Simulation summary

4H-silicon carbide (P6_3mc), substitutional N impurity at the C site next to a Si-on-C antisite defect (N_C–Si_C), 4H polytype, charge 0, spin 1/2, on the hexagonal site of C and the quasi-cubic site of C, about Cs symmetry, nucleus: Si with 4 Si at 2.15 to 2.19 Å, part of the defect, 2.17 Å from the atom with the most spin by HSE06 hybrid DFT (remark: this charge is never the stable one; rough, as it's sensitive to the k-mesh; the isotropic part lacks core polarization) → Si-29 contact hyperfine constant -27.3 MHz, anisotropic ²⁹Si hyperfine constant b (A∥ = a + 2b) -1.37 MHz
diamond cubic silicon (Fd-3m), Ga at a substitutional site next to a Co interstitial defect (Ga_Si–Co_i), charge 0, spin 1, about C3v symmetry, nucleus: Si with 3 Si at 2.35 to 2.36 Å, 1 Ga at 2.45 Å and 1 Co at 2.72 Å, 2.72 Å from the atom with the most spin, mean of 3 alike by PBEsol on HSE06 geometries (remark: the isotropic part lacks core polarization) → Si-29 contact hyperfine constant -18.3 MHz, anisotropic ²⁹Si hyperfine constant b (A∥ = a + 2b) -2.96 MHz